Computed values

At the HISS level, TiNbCo2Cu in Cmmm (remark: doubtful: it includes the strain energy of another functional's geometry) shows a relative energy E_rel (reference: Pmc21 ordering) of 9.341 meV atom⁻¹. According to PBEsol, orthorhombic ordered Mg0.5Zn0.5Se in Pmn21, orthorhombic has a relative energy E_rel (reference: Pmc21 ordering) of 0.029 meV atom⁻¹. At the HSE06 level, monoclinic Ca2GeMg2Si in P21/m, monoclinic shows a relative energy E_rel (reference: Pmc21 ordering) of 0.039 meV atom⁻¹. According to HSE06, tetragonal GePtSiTi2 in I4/m, tetragonal (remark: doubtful: it includes the strain energy of another functional's geometry) has a relative energy E_rel (reference: Pmc21 ordering) of 9.434 meV atom⁻¹. According to MN15, triclinic ordered Mg0.5Cd0.5Te in P1, triclinic (Cm-ordered, unlike-pair fraction 58%) (remark: doubtful: it includes the strain energy of another functional's geometry) has a relative energy E_rel (reference: Pmc21 ordering) of -0.130 meV atom⁻¹. At the HSE06 level, orthorhombic ordered Mg0.5Cd0.5S in Pmn21, orthorhombic shows a relative energy E_rel (reference: Pmc21 ordering) of 1.786 meV atom⁻¹. According to N12, monoclinic ordered ZrTe0.5Se0.5 in P21/m, monoclinic (remark: doubtful: it includes the strain energy of another functional's geometry) has a relative energy E_rel (reference: Pmc21 ordering) of -39.48 meV atom⁻¹.